First-principles data

mBEEF run on (001) cubic Al surface (P4₁32), 5.2 Å film (remark: doubtful: it includes the strain energy of another functional's geometry) finished: surface energy = 0.89 J/m2; vs lab value: Al (Fm-3m): mean surface energy = 0.98 J/m²
DFT (LDA) run on (010) orthorhombic HgCd₂O₃ surface (Imm2), 10.8 Å film (remark: doubtful: it includes the strain energy of another functional's geometry) finished: surface energy = 0.88 J/m2